r²SCAN gives intermetallic Sc6NiPd2Zn3 (Cmmm) a DOS within ~0.4 eV of EF of 0.646 states/eV per atom, a GH of 46.27 GPa, a VRH Young's modulus of 119.9 GPa, a highest Gamma-point phonon wavenumber of the calculated cell of 257.5 cm-1, a mixing energy relative to Sc2PdZn and Sc2NiZn in the P4/mmm structure of 6.971 meV atom⁻¹ and a Poisson's ratio (Hill) of 0.296.
r2SCAN+D3(BJ) predicts that HfSnZrSe5Te (Cm) has a DOS within ~0.4 eV of EF of 0.143 states/eV per atom, a highest Gamma-point phonon wavenumber of the calculated cell of 240.2 cm-1 and a mixing energy relative to Hf2ZrSe5Te and Sn2ZrSe5Te in the Cm structure of 19.20 meV atom⁻¹.